Simulation summary

In on P's site near the interface of pseudomorphic In0.5Ga0.5As on InP(001), 2.1 Å into the InP from interface 1, at a site bonded to 4 In by HSE06 (remark: one site in one model; this method missed its lab check) => effective correlation energy U for defect charge q = +1 0.30 eV, effective correlation energy U for defect charge q = 0 0.34 eV, effective correlation energy U for defect charge q = -1 0.40 eV
C interstitial near the interface of SiO₂ on both c-plane faces of 4H-SiC (model no. 3), 5.0 Å inside the a-SiO₂ layer, measured from interface 2 with the C-face (0001̄) of 4H-SiC, charge +2: bonded to 1 O + 1 Si, charge -2: bonded to 1 O + 2 Si by HSE06 (remark: one site in one model; includes a wider rearrangement of the stack; not converged with the cell's size; this method missed its lab check) => effective correlation energy U for defect charge q = +1 -0.29 eV
N-for-O substitution in amorphous In-Ga oxide with 1 In to every 5 Ga, O site, first coordination shell in the undefected structure: 3 Ga at 1.84, 1.91, 1.95 Å by HSE06 (remark: a learned potential made the glass; not checked against measurements, and a related check on crystals missed; a single hole may be bound too weakly; one site in one model) => correlation energy U including structural relaxation 0.03 eV
As vacancy in the interface region of Al₂O₃ on As-terminated GaAs(001), 3.6 Å into the GaAs from interface 1, the upper As-terminated (001) face of GaAs against Al2O3, at a site bonded to 4 Ga by HSE06 (remark: one site in one model; includes a wider rearrangement of the stack; the defect moves or rebonds away from this site; not converged with the cell's size; this method missed its lab check) => effective correlation energy U for defect charge q = 0 -0.26 eV
O vacancy near the interface of amorphous Al₂O₃ on bixbyite In₂O₃(001), a-Al₂O₃ side, 0.0 Å from interface 2, local coordination 2 Al + 2 In by r2SCAN (remark: one site in one model; the defect moves or rebonds away from this site; a nearby site is lower; a lower state of another sort isn't counted; includes a wider rearrangement of the stack; not converged with the cell's size; a lower structure may be missing; the same calculation in HSE06 missed its lab check) => effective correlation energy U for defect charge q = +1 -0.68 eV
O interstitial near the m-HfO₂(001)/a-SiO₂ interface, 0.3 Å into the monoclinic HfO2 from interface 2, bonded to 2 Si at charge +2, bonded to 2 Si at charge -2 by HISS (remark: one site in one model; the defect moves or rebonds away from this site; the same calculation in HSE06 missed its lab check) => effective correlation energy U for defect charge q = -1 -0.52 eV
O vacancy near the interface in Hf₀.₅Zr₀.₅O₂/SiO₂/Si(001), amorphous Hf₀.₅Zr₀.₅O₂ side of the first SiO₂/Hf₀.₅Zr₀.₅O₂ boundary, interface 2, depth 1.7 Å, site coordinated to 3 Hf by HSE06 (remark: one site in one model; not converged with the cell's size; a lower structure may be missing; this method missed its lab check) => effective correlation energy U for defect charge q = +1 -0.08 eV
F interstitial near the amorphous Al₂O₃/amorphous InGaZnO₄ interface, 6.3 Å inward from interface 2 in amorphous InGaZnO₄, bonded to 2 In at q = +1 and to 2 In + 1 Zn at q = -1 by HSE06 (remark: one site in one model; includes a wider rearrangement of the stack; involves a charge at which the stack's own anions bond to each other; the defect moves or rebonds away from this site; not converged with the cell's size; its depth differs with its charge; this method missed its lab check) => effective correlation energy U for defect charge q = 0 -1.20 eV